formula	space group	system	theory	result
Rb₂VF₄	I4/mmm	+1% biaxial strain in the (001) plane	DFT (r2SCAN)	mean atomic volume 17.3 Å3/atom
TaPd2P2	P-3m1	-	hybrid DFT (HSE06)	average DOS within approximately ±0.2 eV of the Fermi level 0.353 states/eV per atom
Os₆AlSi	P4/mmm	-	DFT (r2SCAN)	mean atomic volume 13.9 Å3/atom
CaZn₂SiAs	I4mm	-	DFT-PBEsol	lowest zone-center optical phonon frequency (negative if imaginary) 63.71 cm^-1
SnGe₄Si₇	P3m1	-	DFT (LDA)	heat of formation 0.06 eV per atom
TlLiZn₃O₄	Cm	-	DFT (r2SCAN)	average first-shell bond length around the Zn site 2.045 Å
Ba₂BiI	R-3m	-	SG4	lowest zone-center optical phonon frequency (negative if imaginary) 53.09 cm^-1
NbWMo₄	Cmmm	-	HISS	theoretical energy gap 0.00 eV